First-principles data

Calculations on the (0001) surface of aluminum boride AlB2 in P6/mmm, #191 with r²SCAN (remark: on (0001), next to Al) yield an adsorption energy ΔE_ads of H2 dissociated into neighboring fragments, calculated with r2SCAN of -1.38 eV. With r²SCAN, we obtain for the (110) surface of TaNb2W2 in I4/mmm (remark: on (110), next to Nb, Ta and W) an adsorption energy ΔE_ads of H2 dissociated into neighboring fragments, calculated with r2SCAN of -2.12 eV. With r²SCAN, we obtain for the (011) surface of BaTeS3 in Pnma (remark: on (011), next to S and Te) an adsorption energy ΔE_ads of H2 dissociated into neighboring fragments, calculated with r2SCAN of 1.27 eV. Calculations on the (101) surface of yttrium rhodium germanide YRhGe in Pnma, #62 with r²SCAN (remark: on (101), next to Rh and Y) yield an adsorption energy ΔE_ads of H2 dissociated into neighboring fragments, calculated with r2SCAN of -1.19 eV. Calculations on the (105) surface of La-Pt-Sn compound LaPtSn2 in Immm, #71 with r²SCAN (remark: on (105), next to La and Sn) yield an adsorption energy ΔE_ads of H2 dissociated into neighboring fragments, calculated with r2SCAN of -0.10 eV. Calculations on the (11-20) surface of titanium chromium carbide TiCrC2 in R-3m, #166 with r²SCAN (remark: on (11−20), next to C, Cr and Ti) yield an adsorption energy ΔE_ads of H2 dissociated into neighboring fragments, calculated with r2SCAN of -1.50 eV. With r²SCAN, we obtain for the (110) surface of Y-Mg-Ga compound YMg2Ga4 in C2/c, #15 (remark: on (110), next to Ga, Mg and Y) an adsorption energy ΔE_ads of H2 dissociated into neighboring fragments, calculated with r2SCAN of -0.39 eV. With r²SCAN, we obtain for the (001) surface of strontium calcium germanide SrCaGe in Pnma, #62 (remark: on (001), next to Ca, Ge and Sr) an adsorption energy ΔE_ads of H2 dissociated into neighboring fragments, calculated with r2SCAN of -0.94 eV. Calculations on the (010) surface of Ag2HgGeSe3S in Cm, #8 with r²SCAN (remark: on (010), next to Ag, Hg and Se) yield an adsorption energy ΔE_ads of H2 dissociated into neighboring fragments, calculated with r2SCAN of 0.30 eV. Calculations on the (111) surface of L12 MnPd3 with r²SCAN (remark: on (111), next to Pd) yield an adsorption energy ΔE_ads of H2 dissociated into neighboring fragments, calculated with r2SCAN of -0.90 eV. With r²SCAN, we obtain for the (0001) surface of Li-Ga compound Li3Ga2 in R-3m, #166 (remark: on (0001), next to Ga and Li) an adsorption energy ΔE_ads of H2 dissociated into neighboring fragments, calculated with r2SCAN of -0.96 eV. With r²SCAN, we obtain for the (010) surface of Ga5P3Te3 in Pmm2 (remark: on the GaTe side of (010), next to Ga) an adsorption energy ΔE_ads of H2 dissociated into neighboring fragments, calculated with r2SCAN of -1.35 eV. Calculations on the (30-31) surface of La-Mg-Ag compound LaMg3Ag2 in P6/mmm, #191 with r²SCAN (remark: on (30−31), next to La and Mg) yield an adsorption energy ΔE_ads of H2 dissociated into neighboring fragments, calculated with r2SCAN of -1.36 eV. Calculations on the (112) surface of orthorhombic YNiO3 with r²SCAN (remark: on (112), next to Ni and O) yield an adsorption energy ΔE_ads of H2 dissociated into neighboring fragments, calculated with r2SCAN of -1.86 eV. With r²SCAN, we obtain for the (100) surface of La5Tl2Bi2 in Cmce (remark: on (100), next to La) an adsorption energy ΔE_ads of H2 dissociated into neighboring fragments, calculated with r2SCAN of -1.84 eV.